Calculated properties

## gaseous TiCl(NH2)2, name: diamidochlorotitanium
ωB97M-V//ωB97X-D3(BJ) results
Ti 3d contribution to the orbital from which the electron is removed in vertical ionisation: 79 %
Ti 4s contribution to the orbital from which the electron is removed in vertical ionisation: 13 %
fraction of the orbital vacated by vertical ionization not spanned by the occupied free-atom shells: 5 %
RMS radius of the orbital vacated by vertical ionization: 1.2 Å

## gaseous TiCl2(NMe2), name: dichloro(dimethylamido)titanium
ωB97M-V//ωB97X-D3(BJ) results
Ti 3d contribution to the orbital from which the electron is removed in vertical ionisation: 80 %
Ti 4s contribution to the orbital from which the electron is removed in vertical ionisation: 12 %
fraction of the orbital vacated by vertical ionization not spanned by the occupied free-atom shells: 5 %
RMS radius of the orbital vacated by vertical ionization: 1.2 Å

## gaseous TiCp(OH), name: (cyclopentadienyl)(hydroxo)titanium
ωB97M-V//ωB97X-D3(BJ) results
Ti 3d contribution to the orbital from which the electron is removed in vertical ionisation: 64 %
Ti 4s contribution to the orbital from which the electron is removed in vertical ionisation: 30 %
RMS radius of the orbital vacated by vertical ionization: 1.5 Å

## gaseous TiHF, name: fluorohydridotitanium
ωB97M-V//ωB97X-D3(BJ) results
Ti 3d contribution to the orbital from which the electron is removed in vertical ionisation: 50 %
Ti 4s contribution to the orbital from which the electron is removed in vertical ionisation: 42 %
fraction of the orbital vacated by vertical ionization not spanned by the occupied free-atom shells: 5 %
RMS radius of the orbital vacated by vertical ionization: 1.5 Å

## gaseous Ti(NMe2)(OH), name: (dimethylamido)(hydroxo)titanium
ωB97M-V//ωB97X-D3(BJ) results
Ti 3d contribution to the orbital from which the electron is removed in vertical ionisation: 49 %
Ti 4s contribution to the orbital from which the electron is removed in vertical ionisation: 45 %
fraction of the orbital vacated by vertical ionization not spanned by the occupied free-atom shells: 4 %
RMS radius of the orbital vacated by vertical ionization: 1.6 Å

## gaseous Ti(NH2)3, name: triamidotitanium
ωB97M-V//ωB97X-D3(BJ) results
Ti 3d contribution to the orbital from which the electron is removed in vertical ionisation: 78 %
Ti 4s contribution to the orbital from which the electron is removed in vertical ionisation: 16 %
fraction of the orbital vacated by vertical ionization not spanned by the occupied free-atom shells: 4 %
RMS radius of the orbital vacated by vertical ionization: 1.2 Å

## gaseous Ti(NMe2)2(OH), name: bis(dimethylamido)(hydroxo)titanium
ωB97M-V//ωB97X-D3(BJ) results
Ti 3d contribution to the orbital from which the electron is removed in vertical ionisation: 77 %
Ti 4s contribution to the orbital from which the electron is removed in vertical ionisation: 16 %
RMS radius of the orbital vacated by vertical ionization: 1.3 Å

## gaseous TiMeF2, name: difluoro(methyl)titanium
ωB97M-V//ωB97X-D3(BJ) results
Ti 3d contribution to the orbital from which the electron is removed in vertical ionisation: 70 %
Ti 4s contribution to the orbital from which the electron is removed in vertical ionisation: 16 %
C 2p contribution to the orbital from which the electron is removed in vertical ionisation: 6 %
fraction of the orbital vacated by vertical ionization not spanned by the occupied free-atom shells: 5 %
RMS radius of the orbital vacated by vertical ionization: 1.2 Å

## gaseous TiCl2(NEt2), name: dichloro(diethylamido)titanium
ωB97M-V//ωB97X-D3(BJ) results
Ti 3d contribution to the orbital from which the electron is removed in vertical ionisation: 80 %
Ti 4s contribution to the orbital from which the electron is removed in vertical ionisation: 11 %
fraction of the orbital vacated by vertical ionization not spanned by the occupied free-atom shells: 5 %
RMS radius of the orbital vacated by vertical ionization: 1.2 Å

## gaseous Ti(O)H, name: hydridooxotitanium
ωB97M-V//ωB97X-D3(BJ) results
Ti 3d contribution to the orbital from which the electron is removed in vertical ionisation: 94 %
fraction of the orbital vacated by vertical ionization not spanned by the occupied free-atom shells: 6 %
RMS radius of the orbital vacated by vertical ionization: 1.0 Å